We ran r²SCAN on phosphorus on the nitrogen site in β-Si3N4 (space group P6_3/m, #176) (6h site of nitrogen, -2 charge state, off-site relaxed P) and found that its P self-force constant along the softest principal axis is 6.1 eV/Å², its on-site IFC of P (intermediate axis) is 24.7 eV/Å² and its largest eigenvalue of the on-site force-constant matrix of P is 32.8 eV/Å².